Computed values

Q: What does SevenNet-l3i5 (machine-learned potential) give for Ni₂La₂SiAs (space group #187)?
A: The shear modulus (Hill average) is 28.73 GPa, the Young's modulus (Hill average) is 78.55 GPa, the elastic constant C11 is 143.7 GPa, the elastic constant C12 is 97.75 GPa, the elastic constant C13 is 76.21 GPa and the elastic constant C33 is 115.2 GPa.